Calculated properties

Task: estimate the r2SCAN+D3(BJ) result for an arsenic atom occupying an oxygen lattice site (site 6 of 6) in ZrHf3Sr4O12 (space group P-1) (substitution level 1/24).
Answer: net spin magnetisation per cell 1 Bohr magnetons and highest spin magnetic moment among all atomic sites 0.440 Bohr magnetons

Task: estimate the r²SCAN result for the neutral zinc vacancy (site 3 of 5) in Zn5HgMg2S8 (space group P3m1) (supercell of 64 atoms) (remark: doubtful).
Answer: net spin magnetisation per cell 0.233 Bohr magnetons and highest spin magnetic moment among all atomic sites 0.224 Bohr magnetons

Q: What does r2SCAN+rVV10 give for a germanium atom occupying an aluminum lattice site in AlZn2CuS4 (space group I-42m) (substitution level 1/5)?
A: The net spin magnetisation per cell is 1 Bohr magnetons and the highest spin magnetic moment among all atomic sites is 0.174 Bohr magnetons.

Q: What does HSE06 give for a potassium atom occupying a calcium lattice site in BiCuCaBaO5 (space group P4mm) (substitution level 1/4) (remark: doubtful)?
A: The net spin magnetisation per cell is 4.001 Bohr magnetons.

Q: What does r²SCAN give for S substituting for O (2-fold site) in MgVO3 (space group Cmcm) (1 in 24)?
A: The net spin magnetisation per cell is 8 Bohr magnetons and the highest spin magnetic moment among all atomic sites is 0.950 Bohr magnetons.

Task: estimate the GGA-PBEsol result for an iridium atom occupying a calcium lattice site in titanite-type CaGe2O5 (space group C2/c) (substitution level 1/4).
Answer: net spin magnetisation per cell 1 Bohr magnetons and highest spin magnetic moment among all atomic sites 0.546 Bohr magnetons

Q: What does rev-vdW-DF2 give for Re substituting for Mo (next to 3 S and 3 Se) in MoSSe (space group P3m1) (1 in 12) (remark: doubtful)?
A: The net spin magnetisation per cell is 0.483 Bohr magnetons and the highest spin magnetic moment among all atomic sites is 0.162 Bohr magnetons.

Q: What does SCAN give for an arsenic atom occupying a sulfur lattice site in LaCsS2 (space group R-3m) (substitution level 1/14)?
A: The net spin magnetisation per cell is 1 Bohr magnetons and the highest spin magnetic moment among all atomic sites is 0.337 Bohr magnetons.

Task: estimate the AK13 result for a bismuth atom occupying a sulfur lattice site (next to 3 Mo) in MoWS4 (space group P-6m2) (substitution level 1/16).
Answer: net spin magnetisation per cell 1 Bohr magnetons and highest spin magnetic moment among all atomic sites 0.240 Bohr magnetons

Task: estimate the HSE06 result for neutral antisite gallium on the arsenic sublattice in Ga4NP2As (space group P-4m2) (supercell of 32 atoms) (remark: doubtful).
Answer: net spin magnetisation per cell 0.000 Bohr magnetons

Q: What does PBEsol+U give for an iron atom occupying a silicon lattice site in Mg2GeSiN4 (space group Pmn2_1) (substitution level 1/4)?
A: The net spin magnetisation per cell is 4 Bohr magnetons and the highest spin magnetic moment among all atomic sites is 3.719 Bohr magnetons.

Task: estimate the r2SCAN-L result for Zr substituting for La in LaO2 (space group Immm) (1 in 10).
Answer: net spin magnetisation per cell 1 Bohr magnetons and highest spin magnetic moment among all atomic sites 0.291 Bohr magnetons

Q: What does r²SCAN give for a germanium atom occupying a phosphorus lattice site in VCsP2S7 (space group C2) (substitution level 1/6)?
A: The net spin magnetisation per cell is 5 Bohr magnetons and the highest spin magnetic moment among all atomic sites is 1.784 Bohr magnetons.

Task: estimate the GGA-PBEsol result for N substituting for O (3-fold site) in MgMoO4 (space group Cmcm) (1 in 24).
Answer: net spin magnetisation per cell 1 Bohr magnetons and highest spin magnetic moment among all atomic sites 0.580 Bohr magnetons

Task: estimate the r²SCAN result for an oxygen atom occupying an arsenic lattice site (site 2 of 3) in In6PAs5 (space group R3) (substitution level 1/20) (remark: doubtful).
Answer: net spin magnetisation per cell 0.500 Bohr magnetons and highest spin magnetic moment among all atomic sites 0.016 Bohr magnetons

Task: estimate the PBEsol+SOC result for a bismuth atom occupying a tellurium lattice site (6-fold site) in potassium tritelluride (K2Te3) (space group Pnma) (substitution level 1/24).
Answer: net spin magnetisation per cell 0.960 Bohr magnetons, highest spin magnetic moment among all atomic sites 0.220 Bohr magnetons and maximum absolute local orbital moment 0.031 Bohr magnetons